Simulation summary

Compound	Case	Functional	Remark	Result
reaction TiCpCl3* → TiCl3* + (Cp)* on Al-terminated Al3Ti(110) precovered with 17.1 Al per nm²	A = 1.4 nm²	harmonic transition-state theory on rev-vdW-DF2	this method missed its lab check on clean surfaces' barriers; the barrier may be too high, as the path starts above the reactants' lowest state; DFT didn't follow the whole path; may be too fast, as any rise to the separated fragments isn't counted	200 °C forward rate constant, log10(k/s⁻¹) -0.5; 300 °C forward rate constant, log10(k/s⁻¹) 1.9; 400 °C forward rate constant, log10(k/s⁻¹) 3.6; log10 of the reactive uptake coefficient per gas-surface collision at T = 300 °C -8.5
aqueous conversion of [As(C4H3O6)(OH)]⁻ (trigonal pyramidal, singlet, ligand bound by 1 alcohol O and 1 carboxyl O, protonated at alcohol O) to [As(C4H3O6)(OH)(H2O)]⁻ (seesaw, singlet, ligand bound by 1 alcohol O and 1 carboxyl O, protonated at alcohol O)	balanced by liquid water; ligand, in any protonation state: L-tartrate	LC-ωPBE-D3(BJ)/SMD//B3LYP-D4 with no outer waters	not checked against measurements	standard Gibbs energy change (ΔG°, 25 °C) 18.0 kJ mol⁻¹